crystal & symmetry & case & theory & remark & cleavage energy E_cl [J/m2] \\
\hline
rhombohedral bismuth telluride & R-3m & 2D sheet, 2 ML & MACE-MPA-0+D3(BJ) (machine-learned potential) & - & 0.48 \\
1T-TiSSe & - & 2D sheet, 3 ML & rVV10 & - & 0.45 \\
rhombohedral BiSbTe2Se & R3m & 2D sheet, 1 layer thick & PBE+D3(BJ) & - & 0.46 \\
3R-MoSe2 & R3m & sheet, 5 layers & PET-OMat-S+D3(BJ) (machine-learned potential) & - & 0.53 \\
vulcanite (CuTe) & Pmmn & sheet, 2 layers & PBE+D3(BJ) & - & 0.67 \\
orthorhombic ordered BiOCl0.75Br0.25 & Amm2 & 2D sheet, 1 layer thick & MACE-MPA-0+D3(BJ) (machine-learned potential) & - & 0.38 \\
tetragonal iron(II) sulfide & - & 2D sheet, 5 ML & rVV10 & doubtful & 0.53 \\
beta-lead(II) oxide & Pbcm & 2D sheet, 3 ML & MACE-MPA-0+D3(BJ) (machine-learned potential) & - & 0.48 \\
monoclinic ordered In0.5Ga0.5Se0.75Te0.25 & Pm & 2D sheet, 1 layer thick & PBE+D3(BJ) & - & 0.30 \\
trigonal SnSSe & P-3m1 & 2D sheet, 2 ML & MACE-MPA-0+D3(BJ) (machine-learned potential) & - & 0.42 \\
romarchite (tin monoxide) & - & 2D sheet, 1 layer thick & PBE+D3(BJ) & - & 0.55 \\
β-GaS & P63/mmc & sheet, 2 layers & PBE+D3 & - & 0.26 \\